DFT results

| formula | symmetry | system | method | remark | result | measured |
|---|---|---|---|---|---|---|
| Nb4N5 | I4/m | - | r2SCAN, for the best-conducting or the mean polarisation | - | photon energy for an interband contribution of 1 to the imaginary permittivity (light polarized along the best-conducting direction or polarization-averaged) 0.62 eV | - |
| SrBr2 | Pbca | - | r²SCAN | - | mass density 4.03 g/cm3; E_hull (compound itself excluded from the hull) -830 meV atom⁻¹; atomization energy per atom 3.90 eV per atom | SrBr2 (P4/n): density = 4.22 g/cm³ (288 to 298 K), cohesive energy = 264.7 kcal/mol |
| SmB3O6 | C2/c | - | HSE | - | κ_lat (a axis, 300 K, HSE06 BTE) 4.96 W m⁻¹ K⁻¹; lattice thermal conductivity along the b axis at 300 K from the Boltzmann transport equation with HSE06 1.93 W m⁻¹ K⁻¹; lattice thermal conductivity along the c axis at 300 K (BTE, HSE06) 2.37 W m⁻¹ K⁻¹; MFP below which phonons contribute 50% of κ_lat at 300 K (HSE06, BTE) 4.1 nm; κL,avg (300 K, isotopically pure, BTE, HSE06) 3.98 W m⁻¹ K⁻¹; four-phonon scattering fraction for heat-carrying phonons at 300 K (BTE, HSE06) 14.3 % | - |
| D023 Al3Hf | - | - | the Boltzmann equation for a metal (r2SCAN, scaled by Ziman's formula, with PBEsol's spin-orbit correction) | - | ρph(77 K) from Ziman's formula (r2SCAN, with any SOC correction) 1.25 μΩ cm | - |
| Ti2PdBa6O11 | Immm | - | r2SCAN+rVV10 | - | net spin moment 0.00 μ_B/atom | - |
| LiCaCuSn2Te4 | R3m | - | HSE | - | volume per atom 28.7 A^3/atom | - |
| Sr2Na2N | P-3m1 | - | r²SCAN | - | volume per atom 33.6 A^3/atom | - |
| Pd3NiO8 | C2/m | - | r²SCAN | - | mass density 7.02 g/cm3; E_hull (compound itself excluded from the hull) 42 meV atom⁻¹; atomization energy per atom 3.83 eV per atom | - |
| MoNS | R-3m | temperature: 300 | r2SCAN+rVV10 | - | directionally averaged lattice thermal conductivity κl at 300 K for a monoisotopic composition (Peierls–Boltzmann equation, r2SCAN) 85.29 W m⁻¹ K⁻¹; Γ_4ph/Γ_total of heat-carrying phonons at 300 K (r2SCAN, BTE) 1.1 %; phonon MFP at 50% of cumulative κL at 300 K from the Boltzmann transport equation with r2SCAN 172.2 nm | - |
| AlZnSbSe | Pmn21 | donors: 5, acceptors: 5, bias: 0.3 | HSE06 with spin-orbit coupling | - | calculated minimum direct gap minus fundamental gap 0.00 eV; conduction-band density of states mass md* on the n-type side 0.17 m_0 | - |
| ScTlSe2 | R-3m | temperature: 300 | r2SCAN+rVV10 | - | κL,c(300 K) from DFT (r2SCAN) + phonon BTE 1.38 W m⁻¹ K⁻¹ | - |
| Ga3AlN4 | Cm | - | r2SCAN, of the electrons alone, at long wavelengths | - | optical anisotropy Δn 0.035; n 2.251 | - |
| AlGe8Sb | Imm2 | - | r2SCAN+rVV10 | - | net spin moment 0.00 μ_B/atom | - |
| monazite CrLaO4 | - | - | r2SCAN+U | the magnetic order is undecided | maximum on-site magnetic moment 0.77 μ_B; magnetisation μ0M 0.14 T; magnetic energy difference ΔE = E_other − EFM (lowest-energy other order) 2 meV per magnetic atom | - |
| Al4C2SeS | I-4 | - | r²SCAN | - | κL along the highest-κ direction at 300 K (r2SCAN, BTE) 34.96 W m⁻¹ K⁻¹ | - |
| CrNa3F6 | R-3 | - | HSE | - | ω_max(Γ) in HSE06 without LO-TO splitting 542 cm^-1; integrated molar absorption coefficient of the strongest IR line at the HSE06 level 837 km/mol per formula unit; volume-normalised total infrared band strength at the HSE06 level 14.69 km/mol per Å³; HSE06 IR intensity ratio I_max/ΣI 42 %; HSE06 frequency of the most intense IR mode 504 cm^-1 | - |
| GaIn8Ag3 | P422 | - | r2SCAN, for the best-conducting or the mean polarisation | - | Epl of the lowest plasmon mode (best-conducting or average polarization) 10.91 eV | - |
| BiPbBaAsF4 | P3m1 | - | rev-vdW-DF2 | - | mass density 6.40 g/cm3; E_hull (compound itself excluded from the hull) 106 meV atom⁻¹ | - |
| AlCuGeSiAs4 | I-4 | gap: HSE06, wavelength: 193, thickness: 500 | an independent-particle absorption spectrum (r2SCAN, shifted to HSE06's gap) | - | calculated optical absorption edge minus bandgap 0.29 eV; n at 193 nm 1.67; optical birefringence at 193 nm 0.029 | - |
| scrutinyite-type SnO2 (111) | - | - | r²SCAN | - | surface energy per unit area 1.52 J/m² | - |
| Tl8Cd3Zn9Te16 | P1 | - | HSE | - | calculated electronic band gap 1.94 eV | - |
| V4CaO9 | P4/n | - | r2SCAN+U | the magnetic order is undecided | net spin moment 0.00 μ_B/atom | - |
| marcasite FeTe2 | Pnnm | (210) surface, no spin | r²SCAN | - | surface energy per unit area 1.04 J/m² | - |
| FePd6 | C2/m | - | r²SCAN | - | formation energy per atom -0.11 eV per atom | - |
| SnAg3Ge4P6 | I-42m | - | r²SCAN | - | formation energy per atom -0.03 eV per atom | - |
| AlNaKCsH2F4 (112) | I-4m2 | - | r2SCAN+rVV10 | - | surface energy per unit area 0.50 J/m² | - |
| ZnBe4Te5 | I-4 | (130) surface | r2SCAN+rVV10 | - | surface energy per unit area 0.71 J/m² | - |
| Y5Sb4Se | I4/m | - | r²SCAN | - | volume per atom 28.8 A^3/atom | - |
| CaRb4P (001) | P4/nmm | - | r²SCAN | - | surface energy per unit area 0.09 J/m² | - |
| HgAuAg | I4mm | - | r2SCAN+rVV10 | - | current spin polarization P (majority minus minority) 0.00 %; rms Fermi velocity 13.53 10⁵ m/s; smallest principal plasma frequency 8.67 eV; bulk resistivity times mean free path, ρ0λ 8.9 10⁻¹⁶ Ω m²; (ρλ)_min (best transport axis) 8.8 10⁻¹⁶ Ω m²; highest ρλ among the transport axes 9.0 10⁻¹⁶ Ω m² | - |
| Zn2ZrMo4N8 | P2/m | temperature: 300 | Boltzmann equation in PET-MAD, on a structure that the potential relaxed and DFT didn't | without scattering by electrons; metallic, and in good metals electrons carry most of the heat; the lattice part leaves out scattering by electrons, so may be too high | lattice contribution to the thermal conductivity along b at 300 K (Boltzmann transport, ML interatomic potential) 24.99 W m⁻¹ K⁻¹; c-axis phonon thermal conductivity κph at T = 300 K (Boltzmann transport equation, MLFF) 4.91 W m⁻¹ K⁻¹ | - |
| Ba3Al2Ge3 | P-62m | - | vdW-DF3-opt2 | - | formation energy per atom -0.53 eV per atom | - |